formula & symmetry & case & method & remark & result \\
\hline
4H-SiC & P63mc & F on C's site next to interstitial N, 4H polytype, charge +1, spin 1/2, on the hexagonal site of C, about Cs symmetry, nucleus: N with 3 Si at 1.78 to 1.86 Å and 1 F at 1.96 Å, part of the defect and with the most spin & r2SCAN on HSE06 geometries & a lower, rearranged state exists & CQ(¹⁴N) 2.30 MHz; local spin population from Voronoi analysis 0.673 electrons \\
Pt(MeCp)Me3 adsorbed on bare cubic TaN(100), distorted & - & coverage 0.65 per nm², intact & rev-vdW-DF2 & partly dissociated, with a bond stretched by over 18%; the thin slab distorts; the surface is metastable, as it has a lower form & length of the shortest adsorbate-to-surface Pt-Ta bond 2.68 angstrom \\
gaseous HfCl3(NH3) & - & name: amminetrichlorohafnium & ωB97X-D3(BJ) & - & θ_max(Cl–Hf–N) 146 degrees \\
electron-induced loss of a singly charged iodine cation from gas-phase SiFCl2I leaving neutral SiFCl2 and 2 free electrons & - & - & CCSD(T)//ωB97X-D3(BJ) & not checked against measurements & thermochemical threshold Eth(0 K) 13.43 eV \\
reaction SiH* → H* + Si* on Si-terminated hexagonal MoSi2(10-11) & - & - & harmonic transition-state theory on optB88-vdW//rev-vdW-DF2 & the same calculation in rev-vdW-DF2 missed its lab check on barriers & lg(k_fwd/s⁻¹) at 200 °C 6.9; lg(k_fwd/s⁻¹) at 300 °C 8.0; lg(k_fwd/s⁻¹) at 400 °C 8.8; log10 of the backward rate constant in site⁻¹ s⁻¹ at 300 °C and unit coverages 6.6 \\
gas-phase reaction e + Sr(OH) → Sr⁺ + OH + 2e & - & - & CCSD(T)//ωB97X-D3(BJ) & not checked against measurements & thermochemical threshold Eth(0 K) 9.71 eV \\
Ru at an Nb site in a-NbN & - & mean value over the sites sampled & RPBE on r2SCAN geometries & not checked against measurements; a learned potential made the glass & ΔE_sub, reference: bulk Ru, bulk Nb 2.21 eV \\
SiCl2(CH3)2* fragmentation step giving SiCl2CH3* + CH3* on an W(110) slab & - & - & harmonic transition-state theory on rev-vdW-DF2 & this method missed its lab check on barriers; a lower path, on which other bonds change too, may exist & lg(k_fwd/s⁻¹) at 200 °C 4.4; lg(k_fwd/s⁻¹) at 300 °C 5.7; lg(k_fwd/s⁻¹) at 400 °C 6.6; log10 of the backward rate constant in site⁻¹ s⁻¹ at 300 °C and unit coverages -7.9; log10 of the reactive sticking probability at 300 °C -5.0 \\
F–H bond scission in HF* to give F* and H* on Al-terminated γ-TiAl(110) & - & - & harmonic transition-state theory on RPBE//rev-vdW-DF2 & - & lg(k_fwd/s⁻¹) at 200 °C 9.0; lg(k_fwd/s⁻¹) at 300 °C 9.4; lg(k_fwd/s⁻¹) at 400 °C 9.7; log10 of the backward rate constant in site⁻¹ s⁻¹ at 300 °C and unit coverages -1.8; log10 of the reactive sticking probability at 300 °C -3.1 \\
reaction B2* → 2 B* on NiSi(111) & - & - & non-spin-polarized r2SCAN+rVV10//rev-vdW-DF2 in VASP & the same calculation in rev-vdW-DF2 missed its lab check; these minima needn't be the lowest & ETS − E_min, with min the local minimum just before the transition state 0.358 eV; reverse activation energy relative to the adjacent product-side local minimum 0.085 eV \\
α-cristobalite SiO2(101) with 4.9 single silanols per nm² & - & reaction O-SiI3* + H → O-SiI2* + HI (ligand's removal by a hydrogen atom; following O-H* + SiI4 → O-SiI3* + HI; the grafted Si is bonded to one O of the surface), 1.63 nm² cell & r2SCAN+rVV10 & - & position of the slab's highest filled level on the vacuum scale prior to the reaction step -6.91 eV; lowest unoccupied eigenvalue of the slab prior to the step (E_vac = 0) -2.83 eV; vacuum-referenced highest occupied level of the reacted slab once any volatile product has desorbed -5.96 eV; lowest unoccupied orbital energy of the slab on the vacuum scale after the step, once any gaseous product has left -4.03 eV \\
MoOF3 adsorbed on the Mo(110) surface & - & - & RPBE//rev-vdW-DF2 & the same calculation in rev-vdW-DF2 missed its lab check & adsorbate binding energy (negative = attractive) -2.89 eV; formation energy (reference phases: Mo(s), HF(g), H2O(g), H2(g)) -3.14 eV \\
bare Pt(111) & - & reaction HfCl4 → HfCl3* + Cl* at a full inhibitor layer of 3-hexyne (bound by hexyne → C6H9* + ½ H2; 3.0 per nm²), less one molecule per cell,, 1.67 nm² cell & r2SCAN+rVV10 & - & interatomic distance between the reacting hafnium and chlorine atoms at the transition state 3.59 angstrom; interatomic distance between the reacting hafnium and platinum atoms at the transition state 3.60 angstrom; interatomic distance between the reacting chlorine and platinum atoms at the transition state 2.39 angstrom \\
amorphous InGaZnO4 & - & Zn atom (bonded to 5 O; to 4 O without the defect; 3.92 Å from the defect) at interstitial H (charge -1; as a hydroxyl; nearest metals Zn at 2.4 Å, Zn at 2.4 Å, Zn at 2.5 Å, In at 2.7 Å and Ga at 2.8 Å) & r2SCAN & not checked against measurements; a learned potential made the glass; metals trap two of the electrons, and in HSE06 such forms are almost never as stable as charge +1; includes a lasting rearrangement of the glass; without the cell's charged background, about 0.2 eV higher per unit of positive charge; with the core hole its sign may differ & ΔEB(Zn 1s, initial state) with respect to the pristine-film Zn average -0.21 eV; ΔEB(Zn 1s, initial state) with respect to the same site in the defect-free cell -0.10 eV \\
aqueous conversion of [Ru(C2H7NO)2(H2O)2]³⁺ (octahedral, doublet, ligand bound by 2 alcohol OH and 2 amine N, protonated at coordinated alcohol O ×2) to [Ru(C2H6NO)(C2H8NO)(H2O)3]³⁺ (octahedral, doublet, ligand bound by 1 alcohol O, 1 alcohol OH and 1 amine N, protonated at amine N and coordinated alcohol O) & - & balanced by liquid water; ligand, in any protonation state: ethanolamine & ωB97M-V/SMD//B3LYP-D4 with no outer waters & not checked against measurements & standard Gibbs energy change at 25 °C 15.9 kJ/mol \\
bare Si(100), with buckled dimers (p(2×2)) versus amorphous Si3N4 with 4.3 NH2 and 4.3 NH per nm² & - & initial uptake of SiCl4 with no inhibitor, under 10 Pa of precursor & transition-state theory on rev-vdW-DF2//r2SCAN+rVV10 (no better than guessing on published processes) & this method missed its lab check on sticking probabilities; first steps on ideal surfaces, not a film's selectivity; one patch of a glass that a learned potential made; the limits are for a further step that takes 1 s or no time; the slab has a lower form; this approach missed its lab check on selectivity; uptake on bare Si may be too low & lower limit on log10 of the uptake rate on the bare Si surface normalized to that on Si3N4 at 600 °C -1.9; upper limit of the log10 uptake rate ratio, bare Si vs. Si3N4, at 600 °C -0.5 \\
pristine TiN(100) & - & N atom (bonded to 2 C and Si) of intact adsorbed SiH3(NiPr2), coverage 0.86 × 10¹⁴ cm⁻² & r2SCAN ΔSCF on r2SCAN+rVV10 geometries & not checked against measurements; the hole is probably overscreened in this small cell & ΔBE(N 1s) vs. N bonded to 2 C and Si in SiH3(NiPr2)(g) (adsorbate-free surface work function added) -1.62 eV; final-state (screening) part of the N 1s shift (relative to N bonded to 2 C and Si in gaseous SiH3(NiPr2), after adding the adsorbate-free surface's work function) -2.10 eV \\
gas-phase reaction Mo(NtBu)2F2 → Mo(NtBu)2F + F & - & - & PBE0-D3(BJ) & - & r(Mo-F), leaving ligand, reactant geometry 1.873 angstrom; total Mayer-Wiberg bond order to the leaving ligand 0.65; compliance-based force constant of the bond that breaks 393 N/m; Bader fragment charge of the leaving ligand before dissociation -0.67 e; electronic dissociation energy to unrelaxed fragments 552 kJ/mol \\
gaseous Mo(CO)5(OH2) & - & name: aquapentacarbonylmolybdenum & ωB97X-D3(BJ) & - & θ_max(C–Mo–O) 179 degrees \\
an isolated pair of neutral Sb and Au atoms & - & lowest electronic state found, relative to the separate atoms & scalar-relativistic Hartree-Fock & not checked against measurements & interatomic potential energy U(r) at r = 0.4 Å 8703.1 eV; interatomic potential energy U(r) at r = 0.45 Å 6073.5 eV; interatomic potential energy U(r) at r = 0.5 Å 4391.7 eV; interatomic potential energy U(r) at r = 0.6 Å 2466.6 eV; interatomic potential energy U(r) at r = 0.7 Å 1430.9 eV; interatomic potential energy U(r) at r = 0.8 Å 853.2 eV \\
intermediate in the gas-phase formation of BHCl2 and AlH2Cl from BCl3 and AlH3 via ligand exchange & - & S = 0, new bonds formed and old bonds not yet broken & r2SCAN-D4//ωB97X-D3(BJ) & not checked against measurements & H(298 K) − ΣH(free reactants, 298 K) -106.0 kJ/mol \\
C & Fd-3m & substitutional Cu, charge -2, spin 1/2, about Cs symmetry, nucleus: Cu with 6 C at 1.78 to 2.49 Å, part of the defect and with the most spin & DD-PBE0 on HSE06 geometries & transition-metal guests' couplings missed their lab check; much of the isotropic part may be the PAW potential's error; the orbital term is left out, and may be large & copper-63 isotropic hyperfine parameter -80.5 MHz \\
clean Cu(111) & - & (cyclopentadienyl)tris(dimethylamido)hafnium adsorbed on a full inhibitor layer of HCOOH (bound by HCOOH → CHO2* + ½ H2; 6.7 per nm²), slab cell with a surface area of 1.48 nm² & transition-state theory on r2SCAN+rVV10 & not checked against measurements; with estimated vibrations & Ea(molecular desorption, 250 °C) in the Arrhenius rate law 0.83 eV; log₁₀ of the Arrhenius prefactor for desorption of the intact molecule, in s⁻¹, at 250 °C 19.1; log10 of the first-order rate constant for molecular desorption in s⁻¹ at 150 °C 9.2; log10 of the first-order rate constant for molecular desorption in s⁻¹ at 250 °C 11.1; log10 of the first-order rate constant for molecular desorption in s⁻¹ at 350 °C 12.4 \\
3C-SiC (F-43m) with Al on 6.25% of the C sites (3.0×10²¹ cm⁻³) & - & periodic array of neutral dopants, at the undoped r2SCAN lattice, no spin-orbit coupling & TASK on r2SCAN geometries & not checked against measurements; its carriers are neither clearly free nor bound & net magnetisation per impurity atom 0.93 μ_B; site-projected magnetic moment of Al 0.14 μ_B; magnetic moment on the nearest neighbors of Al 0.17 μ_B \\